{"compound": "beta-N4Si3", "system": "Os_Si center, net spin 0 μB at charge -2 and 1 μB at charge -3", "method": "HSE06", "remark": "one charge is never the lowest (negative U); the spin is unsure; such barriers missed their lab check, and real ones can be far lower", "ΔEb for electron capture, q = -2 (classical, from potential energy curves along the configuration coordinate) [eV]": 0.27, "Marcus barrier for conduction-band electron capture by the -2 charge state [eV]": 0.08, "Marcus barrier for hole capture in charge state -3 [eV]": 2.14}
{"compound": "Cu2O", "space_group": "Pn-3m", "system": "C_O center", "method": "HSE06", "nearest-neighbor C-O distance (charge state +1) [Å]": 1.24, "distance of the C atom from the lattice site, charge +1 [Å]": 0.37, "nearest-neighbor C-Cu distance (charge state 0) [Å]": 1.81, "distance of the C atom from the lattice site, charge 0 [Å]": 0.27, "nearest-neighbor C-Cu distance (charge state -1) [Å]": 1.82, "distance of the C atom from the lattice site, charge -1 [Å]": 0.33}
{"compound": "GaInO4Zn", "space_group": "P2/m", "system": "Zn_Ga–Si_Ga pair, Ga and Zn ordered in rows, charge +1, spin 1/2, about C1 symmetry, nucleus: O with 2 Ga at 1.91 to 2.14 Å and 2 Zn at 1.98 to 2.01 Å, 2.64 Å from the atom with the most spin", "method": "HSE06", "isotropic hyperfine parameter a for ¹⁷O [MHz]": -11.5, "anisotropic ¹⁷O hyperfine coupling constant b (A∥ = a + 2b) [MHz]": -11.2, "¹⁷O CQ [MHz]": -2.47, "quadrupole asymmetry parameter": 0.84, "atomic spin population (Voronoi partitioning) [electrons]": 0.062, "integrated s spin density inside the atomic PAW sphere [electrons]": 0.002}
{"compound": "Hf3Ni2Si3", "space_group": "Cmcm", "system": "r2SCAN structure, axes a < b < c", "method": "LAK + Boltzmann transport with a constant mean free path", "remark": "the same calculation in r2SCAN missed its lab check", "ordinary Hall coefficient R0 at 295 K in a weak field parallel to a (negative for electron-like carriers) [×10⁻¹⁰ m³/C]": -0.934, "ordinary RH at 295 K (H ∥ b, low-field limit, negative if electron-like) [×10⁻¹⁰ m³/C]": 1.96, "low-field ordinary RH (295 K, H ∥ c) [×10⁻¹⁰ m³/C]": 6.53, "directionally averaged low-field Hall coefficient R0 at T = 295 K [×10⁻¹⁰ m³/C]": 2.52}
{"compound": "gaseous dicarbonyl(cyclopentadienyl)(ethyl)ruthenium (RuCpEt(CO)2)", "system": "C atom (bonded to 2 H, C and Ru), isolated molecule", "method": "RPBE ΔSCF on r2SCAN+rVV10 geometries", "remark": "its lab check passed, but lacked some of these elements", "C 1s binding energy (referenced to the vacuum level, calibrated to one measured line) [eV]": 289.40, "C 1s core-level shift with respect to C bound to 4 H atoms in gaseous CH4 [eV]": -1.44}
{"compound": "F on O's site in amorphous In-Ga-Zn oxide (In:Ga:Zn = 2:1:3)", "system": "at an O site originally bonded to Zn at 1.98 Å, Zn at 2.02 Å, In at 2.07 Å, In at 2.23 Å", "method": "DD-PBE0", "remark": "a learned potential made the glass; not checked against measurements; one site in one model; includes a lasting rearrangement of the glass", "transition level ε(+/-) measured down from the CBM [eV]": -0.99}
{"compound": "Si3N4/Si(111)", "system": "N atom (bonded to 1 H at 1.01 Å and 2 Si at 1.70 to 1.75 Å; 4.6 Å into the amorphous Si3N4 from the interface) in a stack", "method": "PBEsol ΔSCF on HSE06 geometries", "remark": "atoms' shifts narrowly missed their lab check; one small model of the interface", "N 1s binding energy shift relative to the average inside the amorphous Si3N4 [eV]": 0.32, "ΔEB(N 1s, initial state) relative to the amorphous Si3N4 interior mean [eV]": 0.01, "ΔBE(N 1s) from final-state screening (vs. a-Si3N4 interior average) [eV]": 0.31}
{"compound": "α-cristobalite SiO2(101) with 4.9 single silanols per nm²", "system": "reaction O-HfCl3* + NH3 → O-HfCl2(NH2)* + HCl (co-reactant's ligand exchange; following O-H* + HfCl4 → O-HfCl3* + HCl; the grafted Hf is bonded to one O and one OH of the surface), 1.63 nm² cell", "method": "r2SCAN+rVV10", "remark": "the saddle may be that of another motion", "Bader charge of the reacting Hf atom at the transition state [e]": 2.57, "Bader charge of the reacting Cl atom at the transition state [e]": -0.28, "Bader charge of the reacting N atom at the transition state [e]": -1.35, "Bader charge of the reacting H atom at the transition state [e]": 0.31}
{"compound": "self-trapped holes (peroxide, charge state +2) in amorphous In-Ga-O (In:Ga = 1:5)", "system": "on atoms within a few Å of an O site at the top of the valence band, originally bonded to Ga at 1.81 Å, Ga at 1.98 Å, In at 2.07 Å", "method": "HSE06 (relaxed in HSE06)", "remark": "a learned potential made the glass; not checked against measurements, and a related check on crystals missed; one site in one model", "effective correlation energy U [eV]": -0.31}
{"compound": "FE o-phase HfO2 (Pca2_1) containing clusters of adjacent substitutional Y atoms (12.5% of cations) and compensating O vacancies (3.12% of O sites)", "system": "stress-free, Hf28Y4O62 cell", "method": "HSE06", "remark": "not checked against measurements", "calculated band-gap energy (counting any defect levels) [eV]": 5.64}
{"compound": "3C-CSi", "system": "Zn_Si center, neutral, 2 unpaired electrons, 1e20 defects/cm³", "method": "r2SCAN + T-matrix and Boltzmann transport", "remark": "this method missed its lab check; leaves out scattering by the defect's spin or reorientation; may not be converged in the phonon mesh; rough, as its spin state depends on the k-points", "phonon thermal conductivity degradation (T = 300 K) [%]": 62, "additional thermal resistivity at room temperature [m K/kW]": 3.2}
{"compound": "diamond cubic Si", "system": "N_Si–B_Si pair, charge 0, C3v symmetry, local vibrational mode: the 2nd highest of 2, 2-fold degenerate", "method": "r²SCAN", "isotopic shift in harmonic frequency on replacing the defect's ¹⁴N with ¹⁵N [cm^-1]": -17.4}